First-principles data

Within r2SCAN, Sc6P2S3 [C2/m, No. 12] is found to have a width of hyperbolic range of 0.00 eV and a mean interband ε2 from 800 to 2500 nm of 28.